We ran r2SCAN+rVV10 on AmSbSc [#129] and found that its permittivity at 633 nm (ε1) is 6.2 and its permittivity at 633 nm (ε2) is 8.7.

When MgNbRu$_{2}$ [#123] is calculated with r²SCAN, the permittivity at 633 nm (ε1) is 23 and the permittivity at 633 nm (ε2) is 27.

We ran r²SCAN on ordered AgIn$_{0.25}$Ga$_{0.75}$ [#44] and found that its permittivity at 633 nm (ε1) is -23 and its permittivity at 633 nm (ε2) is 22.

We ran r²SCAN on Ga$_{2}$PPd$_{6}$ [#189] and found that its permittivity at 633 nm (ε1) is 8.9 and its permittivity at 633 nm (ε2) is 26.

We ran r²SCAN on AlCa$_{6}$Mg$_{5}$ [#71] and found that its permittivity at 633 nm (ε1) is -6.0 and its permittivity at 633 nm (ε2) is 12.

When Pt2RhIn [I-4m2] is calculated with r²SCAN, the permittivity at 633 nm (ε1) is -1.1 and the permittivity at 633 nm (ε2) is 31.

We ran r²SCAN on CaLa2Ru [C2/m] and found that its permittivity at 633 nm (ε1) is 0.33 and its permittivity at 633 nm (ε2) is 19.

We ran r2SCAN+rVV10 on Ga$_{2}$Nb$_{3}$S$_{6}$ [#155] and found that its permittivity at 633 nm (ε1) is 17 and its permittivity at 633 nm (ε2) is 5.2.

We ran r²SCAN on La2Pd5Au12 [R-3m] and found that its permittivity at 633 nm (ε1) is -1.8 and its permittivity at 633 nm (ε2) is 19.

We ran r²SCAN on AgSn [#63] and found that its permittivity at 633 nm (ε1) is -22 and its permittivity at 633 nm (ε2) is 21.

When Ca$_{4}$InPd [#15] is calculated with r²SCAN, the permittivity at 633 nm (ε1) is -9.6 and the permittivity at 633 nm (ε2) is 10.

We ran r²SCAN on Zr4In2CP [P-3m1] and found that its permittivity at 633 nm (ε1) is 3.0 and its permittivity at 633 nm (ε2) is 19.